crystal	symmetry	system	theory	remark	result
gas-phase reaction CH3CH2CH2CH2CH3 → CH3CH2CH2CHCH2 + H2	-	-	ωB97M-V//PBE0-D3(BJ)	not checked against measurements	reaction enthalpy at 298 K 131.6 kJ/mol
H-terminated Si(111) (one H per surface Si atom)	-	etch step (*Si)3Si• + BCl3(g) → (*Si)3SiCl + BCl2(g) (the dangling bond taking Cl from BCl3), 1.15 nm² surface cell	HSE06-D3(BJ)//r2SCAN+rVV10	not checked against measurements	reaction energy (from the separated reactants to the separated products) 0.82 eV; reaction energy (from the separated reactants to the adsorbed products, before desorption) 0.53 eV; desorption energy of the gaseous product 0.29 eV
ionizing electron–GeCl(NH₂)₃ collision producing GeCl(NH₂)₂ + NH₂⁺ + 2e in the gas phase	-	-	PBE0-D3(BJ)//ωB97X-D3(BJ)	not checked against measurements	thermochemical threshold energy at 0 K 14.66 eV
the reaction SiCl2N(CH3)2* → SiClN(CH3)2* + Cl* on Si-terminated TaSi2(10-12)	-	-	rev-vdW-DF2	this method missed its lab check; the barrier may be far too high, as the path may not begin at the reactant's lowest pose	activation barrier from the adsorbed reactant 0.66 eV
bare Ru(0001)	-	C atom (in CH3Zn; bonded to 3 H and Zn) of reacted ZnMe2 (split into CH3Zn (on Ru) and CH3 (on Ru)), coverage 0.99 per nm²	r2SCAN ΔSCF on r2SCAN+rVV10 geometries	not checked against measurements; other products may be lower	initial-state part of the C 1s shift (relative to C bonded to 3 H and Zn in gaseous ZnMe2, after adding the adsorbate-free surface's work function) 0.45 eV
Y5Al3C4	P4/mbm	r2SCAN structure	LAK + Boltzmann transport with a constant mean free path	not checked against measurements	transverse orbital magnetoresistance Δρ/ρ (averaged over three axes, with field times mean free path at 100 T nm) 1.2 %; transverse orbital magnetoresistance Δρ/ρ (averaged over three axes, with field times mean free path at 1000 T nm) 34 %; longitudinal orbital magnetoresistance Δρ/ρ (averaged over three axes, with field times mean free path at 100 T nm) 0.35 %; longitudinal orbital magnetoresistance Δρ/ρ (averaged over three axes, with field times mean free path at 1000 T nm) 7.6 %
a-In–Ga–Zn–O with cation ratio In:Ga:Zn = 4:2:3	-	O atom (bonded to 2 In, 1 Ga and 1 Zn at 1.92 to 2.30 Å), pristine, quenched model 2	r2SCAN with semicore states	such values missed their lab check; a learned potential made the glass	quadrupole coupling C_Q of ¹⁷O -2.66 MHz
AlH(CH₃)₂* + TiBr₄* -> AlH(CH₃)₂Br* + TiBr₃* on γ-TiAl(110) with Al termination	-	-	harmonic transition-state theory on rev-vdW-DF2	this method missed its lab check on barriers; a bond is so stretched that an adsorbate may be little more than its pieces; the barrier may be too low, as DFT didn't follow the whole path	log10 of the backward rate constant in s⁻¹ (300 °C, per site at unit coverages) 2.3
free-standing ZrO₂ slab (parent phase: tetragonal P42/nmc, orientation: (001), cation layers: 8)	-	indices referred to a 3.6 × 3.6 × 5.2 Å cell, in-plane lattice parameters optimized, as-cut areas used, clean surfaces	PBEsol on r2SCAN+rVV10 geometries	not checked against measurements	energy of the crystal that it was cut from relative to the bulk monoclinic (P21/c) phase 78.7 meV per cation
splitting of CH₃NH₂* into CH₃* + NH₂* on the mixed cobalt/silicon-terminated CoSi(100) surface	-	-	optB88-vdW//rev-vdW-DF2	the same calculation in rev-vdW-DF2 missed its lab check; only an estimate, as no saddle converged	activation barrier from the adsorbed reactant 1.82 eV; energy of the transition state relative to the gas-phase reactant 0.37 eV
monoclinic IGZO	P2/m, monoclinic	Hᵢ–Fᵢ center, Ga and Zn ordered in rows, charge +1, spin 1/2, about C1 symmetry, nucleus: Ga with 4 O at 1.81 to 1.86 Å, 2.6 Å from the atom with the most spin	PBEsol on HSE06 geometries	a lower, rearranged state exists; the isotropic part lacks core polarization	isotropic ⁶⁹Ga hyperfine coupling a -29.9 MHz; axial ⁶⁹Ga hyperfine coupling b (A∥ = a + 2b) 0.56 MHz
gaseous Si(NMe2)(OMe)	-	name: (dimethylamido)(methoxo)silicon	binary-encounter-Bethe (BEB) theory on Hartree-Fock orbitals with an ωB97M-V threshold	not checked against measurements	electron-impact ionization rate coefficient (Maxwellian electrons, kT = 2 eV) 5.2e-16 m³/s; electron-impact ionization rate coefficient (Maxwellian electrons, kT = 3 eV) 3.6e-15 m³/s; electron-impact ionization rate coefficient (Maxwellian electrons, kT = 5 eV) 2.1e-14 m³/s; electron-impact ionization rate coefficient (Maxwellian electrons, kT = 10 eV) 1e-13 m³/s
reaction Rh(acac)(CO)2* + H* → Rh(CO)2* + Hacac* on Rh(111) precovered with 5.1 H per nm²	-	1.57 nm² cell, Hacac: acetylacetone (enol), acac: acetylacetonate	harmonic transition-state theory on r2SCAN+rVV10//rev-vdW-DF2	the same calculation in rev-vdW-DF2 missed its lab check on clean surfaces' barriers; the barrier may be too low, as DFT didn't follow the whole path; DFT didn't follow the whole path; the slab's lower magnetic state isn't used; may be too fast, as any rise to the separated fragments isn't counted	log10 of the forward rate constant in s⁻¹ (200 °C, per site at unit coverages) -3.1; log10 of the forward rate constant in s⁻¹ (300 °C, per site at unit coverages) -0.3; log10 of the forward rate constant in s⁻¹ (400 °C, per site at unit coverages) 1.7
wurtzite ZnO doped with Sc (4.17% of cation sites), charge-compensated by cation vacancies (2.08% of cation sites)	-	zero external stress, single Zn₄₅Sc₂O₄₈ SQS cell, concerted ferroelectric switching via layered hexagonal geometry	r2SCAN+rVV10	-	spontaneous polarization (half the charge switched along c) 81.6 μC/cm²; mean travel of the anions relative to the cations 1.196 Å; effective charge of an anion over its travel -2.00 e
4H-silicon carbide	-	Mn_Si, 4H polytype, charge +1, spin 1, on the hexagonal site of Si, about C3v symmetry, nucleus: Mn with 4 C at 1.91 to 1.92 Å, part of the defect and with the most spin	DFT-HSE06	transition-metal guests' couplings missed their lab check; may be spin-contaminated; the orbital term is left out, and may be large	isotropic ⁵⁵Mn hyperfine coupling a -66.7 MHz; axial ⁵⁵Mn hyperfine coupling b (A∥ = a + 2b) 0.71 MHz
rhombohedral Zn₁₇Lu₂	R3̄m, rhombohedral	cell and coordinates from the r²SCAN meta-GGA	DFT-PBEsol	-	mean Fermi velocity 7.49 ×10⁵ m/s
amorphous In₂O₃	-	metal with a share of the trapped electrons at an O vacancy holding one H (charge -1; with two electrons trapped on metals)	r2SCAN ΔSCF	not checked against measurements; a learned potential made the glass; without the cell's charged background, about 0.2 eV higher per unit of positive charge; most sites may ionize in a larger cell; some sites include a lasting rearrangement of the glass; most sites are probably less stable than at charge +1	core-level In 3d binding-energy shift (relative to its element's mean in the defect-free film, mean over 5 sites where that is In) -0.35 eV; core-level In 3d binding-energy shift (relative to its element's mean in the defect-free film, lowest of 5 sites where that is In) -0.61 eV; core-level In 3d binding-energy shift (relative to its element's mean in the defect-free film, highest of 5 sites where that is In) -0.07 eV
a-Ga-Zn-O (cation ratio Ga:Zn = 1:1)	-	O atom (bonded to 1 Ga and 3 Zn at 1.83 to 2.40 Å), pristine, quenched model 1	r2SCAN with semicore states	such values missed their lab check; a learned potential made the glass	quadrupole coupling C_Q of ¹⁷O 3.77 MHz
the aqueous reaction H3PO4 + GeF(OH)2(OSiH3) → P(O)(OH)2(OGeF(OH)2) + SiH3(OH)	-	undissociated molecules at 1 mol/L in pure water, no explicit solvent	ωB97M-V/C-PCM//B3LYP-D4	checked against only a few measurements	Gibbs energy of reaction at 25 °C 8.3 kJ/mol
a-In–Ga–Zn–O with cation ratio In:Ga:Zn = 4:1:1	-	In atom (neighbours O at 2.10, 2.12, 2.13, 2.15, 2.33 and 2.51 Å; nearest metal Ga at 3.09 Å; 3.2 Å from the defect) at interstitial H (charge +1; as a hydroxyl; nearest metals Ga at 2.4 Å, In at 2.6 Å, In at 2.6 Å, In at 2.9 Å and Ga at 3.2 Å)	HSE06 on r2SCAN geometries	such values missed their lab check, which had only other elements; a learned potential made the glass	quadrupole coupling C_Q of ¹¹⁵In -149 MHz; field-gradient asymmetry η 0.86
ionizing electron–ZrCl₄(PH₃) collision producing ZrCl₄ + PH₃⁺ + 2e in the gas phase	-	-	PBE0-D3(BJ)//ωB97X-D3(BJ)	not checked against measurements	thermochemical threshold energy at 0 K 10.17 eV
the reaction Mo((CH3)3CN)2(N(CH3)2)2* → Mo((CH3)3CN)2(CH3NCH2)(N(CH3)2)* + H* on Mo(110) precovered with 3.4 N(CH3)2 per nm²	-	1.75 nm² cell	RPBE//rev-vdW-DF2	the layer rearranges into a higher form than its reference, and a lower one may exist; it binds differently on the clean surface	energy of the transition state less that on the clean surface, both relative to the gas 6.61 eV
zinc-blende Ge₀.₅Si₀.₅	-	Bi_Ge, modeled as ordered, q = +1 defects at 1E20/cm³, no phonon scattering by electrons or holes	PBEsol (partly with r2SCAN force constants) + T-matrix and Boltzmann transport	the same calculation in r2SCAN missed its lab check on dopants that give free carriers; the real, disordered material conducts heat much less well	mean phonon-defect scattering rate (0.5 THz) 0.050 ns⁻¹; mean phonon-defect scattering rate (1 THz) 1.3 ns⁻¹; mean phonon-defect scattering rate (1.5 THz) 33 ns⁻¹; mean phonon-defect scattering rate (2 THz) 130 ns⁻¹; mean phonon-defect scattering rate (3 THz) 44 ns⁻¹; mean phonon-defect scattering rate (4 THz) 46 ns⁻¹
interstitial hydrogen close to the interface of o-Hf₀.₅Zr₀.₅O₂(100) with amorphous SiO₂	-	site in a-SiO₂ at 0.9 Å from interface no. 1, bound to 1 O in the +1 state and to 1 Si in the -1 state	DFT-HSE06	one site in one model; shallow levels aren't counted	stable charge with the Fermi level at the VBM of orthorhombic Hf0.5Zr0.5O2 1 e; stable charge with the Fermi level at the CBM of orthorhombic Hf0.5Zr0.5O2 -1 e
amorphous Si3N4 with 4.3 NH2 and 4.3 NH per nm²	-	reaction N-H* + HfCl4 → N-HfCl3* + HCl at a full inhibitor layer of trichloro(propyl)silane (bound by Si(nPr)Cl3 + H* → SiC3H7Cl2* + HCl; 2.6 per nm²), 1.16 nm² cell, gas at 10 Pa	transition-state theory on optB88-vdW//r2SCAN+rVV10	not checked against measurements; an unconfirmed saddle; its edge-sharing tetrahedra may be unusually reactive; one patch of a glass that a learned potential made; the slab has a lower form; with estimated vibrations	log10 of the net rate per site in s⁻¹, ignoring competing reactions (150 °C) -17.6; log10 of the net rate per site in s⁻¹, ignoring competing reactions (250 °C) -14.6; log10 of the net rate per site in s⁻¹, ignoring competing reactions (350 °C) -12.5
the gas-phase reaction Co(CO)2(NO)(NH3) → Co(CO)2(NO) + NH3	-	-	a collision-limit estimate on ωB97M(2)//PBE0-D3(BJ)	not checked against measurements	log10 of an upper bound on the high-pressure rate constant in s⁻¹ (200 °C) 3.5; log10 of an upper bound on the high-pressure rate constant in s⁻¹ (300 °C) 5.9; log10 of an upper bound on the high-pressure rate constant in s⁻¹ (400 °C) 7.6
zinc-blende GaAs	F-43m	vacancy of As next to interstitial H, charge -1, spin 1/2, about C1 symmetry, nucleus: As with 4 Ga at 2.44 to 2.49 Å, 2.49 Å from the atom with the most spin	r2SCAN on HSE06 geometries	this charge is never the stable one	quadrupole coupling eQVzz/h of ⁷⁵As -20.9 MHz; net spin on the atom (in its Voronoi cell) 0.077 electrons
free-standing Hf₀.₅Zr₀.₅O₂ slab (parent phase: tetragonal P42/nmc, orientation: (110), cation layers: 12)	-	bare slab with cations ordered in alternating Hf and Zr planes, Miller indices for a 3.6 × 3.6 × 5.2 Å cell	r2SCAN+rVV10	not checked against measurements	energy of the crystal that it was cut from relative to the bulk monoclinic (P21/c) phase 94.9 meV per cation
Cu2O	Pn-3m	interstitial Ni, with the pure elements as reservoirs	r2SCAN with HSE06 band edges	a lower state may be missing; not checked against measurements	formation energy with Fermi level in mid gap 2.12 eV; most stable charge with Fermi level in mid gap 0.00 e
the gas-phase dissociation Al(hfac)⁻ → Al + hfac⁻	-	hfac: hexafluoroacetylacetonato	ωB97M-V//ωB97X-D3(BJ)	not checked against measurements	dissociation energy at 0 K 3.56 eV
bare Cu(111)	-	reaction RuO4 → RuO3* + O* at a full inhibitor layer of ethanethiol (bound by EtSH → C2H5S* + ½ H2; 6.1 per nm²), less one molecule per cell,, 1.48 nm² cell, gas at 10 Pa	transition-state theory on optB88-vdW//r2SCAN+rVV10	not checked against measurements; from a constrained structure, not a true saddle; with estimated vibrations	Arrhenius activation energy of the reaction from the adsorbed state (250 °C) 0.92 eV; log10 of the rate constant of the reaction from the adsorbed state in s⁻¹ (250 °C) 4.4; log10 of the reverse rate constant in s⁻¹ (250 °C) 11.6; log10 of the forward rate per site in s⁻¹, ignoring the reverse reaction (250 °C) 4.0
zinc-blende indium(III) phosphide	-	O_P, N↑ − N↓ equivalent to 0 μB at q = +1 and 1 μB at q = 0	DD-r2SCAN + one-dimensional multiphonon theory with HSE06 coupling	such values missed their lab check badly, and real capture can be far faster	direct multiphonon capture cross-section at 300 K (electron capture at charge +1) 3.9e-14 cm²